1. orthorhombic PdNiGeSi in Pmn2_1, No. 31: PBE E_form -0.40 eV per atom
2. hexagonal NaSnSb in P6_3mc, No. 186, (10-10) face, thickness t = 3.7 Å: rSCAN surface energy γ 0.39 J/m2
3. triclinic ordered PbS0.25Se0.25Te0.5 in P-1, No. 2, neutral S-on-Se antisite, supercell size: 32 atoms: HSE06 computed largest eigenvalue gap in the neighborhood of the Fermi level 1.212 eV, computed occupied-unoccupied gap 1.212 eV
4. monoclinic ordered InSe0.125S0.875 in Cm, No. 8: PET-MAD-S 1.6 (machine-learned potential) E_form -0.71 eV per atom
5. cubic Sn3PbSe4 in Pm-3m, No. 221, neutral Pb-on-Se antisite (next to 6 Sn), supercell size: 32 atoms: PBE computed occupied-unoccupied gap 0.000 eV
6. tetragonal LaCuOSe (lanthanum copper oxyselenide) in P4/nmm, No. 129, Ti at the La position, sublattice concentration 1/8: RPBE (remark: doubtful: it includes the strain energy of another functional's geometry) energy of substitution 2.71 eV
7. Ag3Cu3Sn2 in Pmm2, Cd substituting for Ag (site 2 of 2), under -0.75% of biaxial strain in the (100) plane (on the ordered crystal's own axes), 1 in 12: r2SCAN average DOS within approximately ±0.4 eV of the Fermi level 0.241 states/eV per atom
8. Be12Ti in C2/m: PBEsol average DOS within approximately ±0.4 eV of the Fermi level 0.214 states/eV per atom
9. zinc blende Si0.5Ge0.5, (1 1 0) face, 3.9 Å film with H-terminated surfaces: r2SCAN ionization potential 5.17 eV
10. monoclinic GeSi2N4 in P2_1/m, No. 11, neutral Cu at an interstitial site, supercell size: 28 atoms: vdW-DF-cx computed largest eigenvalue gap in the neighborhood of the Fermi level 2.094 eV, computed occupied-unoccupied gap 0.000 eV
11. hexagonal ordered GaTe0.5Se0.5 in P-6m2, No. 187, Bi at the Te position, sublattice concentration 1/8: PBE+D3(BJ) (remark: doubtful) M_tot per cell 0.444 Bohr magnetons, largest on-site spin moment 0.074 Bohr magnetons
12. ScYSi2O7 in C2, neutral Si vacancy, 33-atom cell: r²SCAN+D3(BJ) M_tot per cell 4 Bohr magnetons, largest on-site spin moment 1.016 Bohr magnetons